formula  symmetry  theory  remark  E_form [eV atom⁻¹]
AlAgMgSe3  Cm  DFT-PBEsol  -  -0.76
AgScSrTe3  Cmcm  DFT (LDA)  doubtful: it includes the strain energy of another functional's geometry  -1.08